r2SCAN meta-GGA gives Au4O4Zr (space group C2/c, monoclinic) a net magnetization of 0.00 μB/atom.
AFQMC on cohesion (against r²SCAN+rVV10) gives AgAsBa (space group P63/mmc, hexagonal) an AFQMC correction to the cohesive energy of -0.36 eV/atom.
r2SCAN meta-GGA predicts that LaRhSiO5 (space group P212121) (no spin) has a ΔEf of -2.61 eV/atom.
r2SCAN meta-GGA predicts that Cs5KAsI3 (space group P3m1) has a ΔEf of -1.15 eV/atom.
r²SCAN+U predicts that Fe3GaO6 (space group Pna21, orthorhombic) has a mass density of 5.23 g/cc and an energy above the convex hull of competing phases of 40 meV per atom.
r2SCAN meta-GGA gives AlCo3Y2 (space group R-3m, rhombohedral) a net magnetization of 0.66 μB/atom.
r2SCAN meta-GGA gives As2Cu2S3Zn (space group Amm2, orthorhombic) a calculated bandgap of 0.00 eV.
r²SCAN+U predicts that AcFeO6SrTa (space group P-1, triclinic) has a mass density of 8.07 g/cc.
r2SCAN meta-GGA gives IrNbOs (space group I41/amd, tetragonal) a ΔEf of -0.45 eV/atom.
r2SCAN meta-GGA gives V2Mn3Ge (space group P-3m1) an average volume per atom of 13.6 Å³ per atom.
G0W0 from HSE06 with spin-orbit coupling predicts that Hg4NaSbTe3 (space group P-43m, cubic) (start: HSE06) has an energy margin of the topological classification (G0W0) of 0.65 eV, an E_inv (G0W0, negative for inverted bands) of -0.65 eV and a lasting inversion energy E_inv at the G_0W_0 level of -0.65 eV.
r2SCAN meta-GGA gives Co2Cu2Pt (space group P4/mmm, tetragonal) (remark: the magnetic order is undecided) a net magnetization of 0.81 μB/atom.
r²SCAN+U gives CoHf2O5 (space group Cmc21) an average volume per atom of 13.4 Å³ per atom.
r2SCAN meta-GGA predicts that Cu2O5Se (space group C2/c, monoclinic) has a shear modulus of 35 GPa and an elastic modulus (E) of 95 GPa.
r2SCAN meta-GGA gives BaCrHfO6 (space group P-1, triclinic) a mass density of 5.63 g/cc, an energy above the convex hull of competing phases of 88 meV per atom and an E_coh of 6.12 eV/atom.
r²SCAN+rVV10 predicts that KSe8V6 (space group P1, triclinic) has a maximum local magnetic moment of 2.00 μ_B, a μ0M of 0.00 T and an energy change from FM to the most stable non-FM ordering of -114 meV per magnetic atom.
r2SCAN meta-GGA predicts that SrGaSn5 (space group P3m1) has a ΔEf of -0.27 eV/atom.
r2SCAN meta-GGA gives Co2Ga5Li2Rh2 (space group Pmmn, orthorhombic) a mass density of 7.96 g/cc, an energy above the convex hull of competing phases of 7 meV per atom, an E_coh of 3.87 eV/atom and a Fermi-level density of states of 0.35 per eV per atom.
r²SCAN+U gives F5GaNi (space group C2221, orthorhombic) a ΔEf of -2.64 eV/atom.
r²SCAN+rVV10 gives BiHg3K5Sn2 (space group Cmc21, orthorhombic) a ΔEf of -0.31 eV/atom.
r2SCAN meta-GGA predicts that CaFO3V (space group P-62c, hexagonal) has a net magnetization of 0.00 μB/atom.
r²SCAN+U predicts that Cu3NiO6 (space group P21/m, monoclinic) has a ΔEf of -0.69 eV/atom.
r2SCAN meta-GGA gives C2NiTa2 (space group I4/mmm, tetragonal) a mass density of 13.05 g/cc, an energy above the convex hull of competing phases of -35 meV per atom, an E_coh of 7.74 eV/atom and a Fermi-level density of states of 0.27 per eV per atom.
r2SCAN meta-GGA predicts that ordered W0.5Mo0.5Fe (space group R3m, rhombohedral) has a maximum local magnetic moment of 2.68 μ_B, a μ0M of 0.39 T, a Fermi-level spin polarization magnitude of 6 % and an energy change from FM to the most stable non-FM ordering of -33 meV per magnetic atom.
r2SCAN meta-GGA predicts that caesium telluride (Cs2Te) (space group P-3m1, trigonal) has a net magnetization of 0.00 μB/atom.
r²SCAN+rVV10 gives HfP2Se7 (space group C2, monoclinic) a net magnetization of 0.00 μB/atom.
r2SCAN meta-GGA predicts that Ca2FeNbO6 (space group P1) has a ΔEf of -2.85 eV/atom.
r2SCAN meta-GGA gives AlCa6Mg3 (010) (space group P21/m, monoclinic) an E_surf of 0.62 J m-2.
r2SCAN meta-GGA gives La2SiO4 (space group P-1) a ΔEf of -3.34 eV/atom.
r2SCAN meta-GGA gives KBaNb2O6 (space group Fm-3m) a mass density of 5.73 g/cc, an energy above the convex hull of competing phases of -3 meV per atom, an E_coh of 6.26 eV/atom and a Fermi-level density of states of 0.19 per eV per atom.
classical Monte Carlo in a field (on HSE06's couplings and r²SCAN+U's moments) predicts that VOF (space group Pmn21) (couplings: orders-hse06, transition: Curie, tesla: 5) has a maximum magnetocaloric entropy change per unit mass at 5 T of 8.2 J/(kg K) and a peak magnitude of ΔSM per unit volume for μ₀ΔH = 5 T of 36 mJ/(cm³ K).
r2SCAN meta-GGA predicts that CuTe4Y2 (space group Fd-3m, cubic) has a ΔEf of -1.15 eV/atom.